Calculated properties

According to PET-OMat-S+D3(BJ) (machine-learned potential), AlScYN<sub>3</sub> [Imm2, no. 44] has a formation energy per atom of -1.62 eV/atom.